We ran RPBE on the (310) tetragonal Tb5ZnS4 surface (I4/m, no. 87) (remark: on (310), next to Tb and Zn) and found that its barrier to splitting adsorbed N2 in RPBE is 0.50 eV.